* Sc4Pd2AgIn [R-3m]: r2SCAN (remark: metallic, and in good metals electrons carry most of the heat) B/G 3.00, speed of longitudinal sound waves 4.68 km/s, transverse sound velocity 2.25 km/s, vm 2.53 km/s, Debye temperature θD 280 K, κL,min 0.71 W/(m K)
* Ba2Ca2P2Se [I4/mmm]: r²SCAN + SOC valence-band spin-splitting energy 0.00 meV, VB spin-splitting coefficient α 0.00 eV Å, spin splitting of the conduction band 0.00 meV, k-linear conduction-band spin-splitting coefficient 0.00 eV Å
* DyIr3B2 [P6/mmm]: r2SCAN number of electrons in occupied 5d states per Dy atom 2.1, dysprosium 5d band centre (filled states only, Fermi level at zero) -3.35 eV, number of electrons in occupied 5d states per Ir atom 7.8, iridium 5d band centre (filled states only, Fermi level at zero) -3.75 eV, number of electrons in occupied 2p states per B atom 2.5, boron 2p band centre (filled states only, Fermi level at zero) -5.11 eV
* Ba3Ca4Ag4 [Immm]: r2SCAN calcium electric field gradient (Vzz) 0.53 ×10²¹ V/m², EFG asymmetry parameter η at the Ca site 0.91, magnitude of e²qQ/h at the Ca site 0.521 MHz, maximum calcium nuclear quadrupole resonance (NQR) frequency 0.102 MHz
* BaAg2MgV2O8 [P-3]: r2SCAN number of electrons in occupied 2p states per O atom 5.0, occupied O 2p band center relative to the valence band maximum -2.83 eV
* Ba2SrCaCu [P4/mmm]: r2SCAN minimum calcium–copper bond distance d_min 2.98 angstrom, minimum barium–copper bond distance d_min 3.18 angstrom, minimum barium–strontium bond distance d_min 4.36 angstrom
* CH8N4O4S [P-1]: r²SCAN+rVV10 average QTAIM atomic volume of C 4.3 Å³, average QTAIM atomic volume of H 2.3 Å³, average QTAIM atomic volume of O 16.8 Å³, average QTAIM atomic volume of N 14.6 Å³, average QTAIM atomic volume of S 3.6 Å³
* PrMnGeO5 [P-1]: r²SCAN+U total magnetic moment μ_tot excluding 4f electrons 0.00 μB per formula unit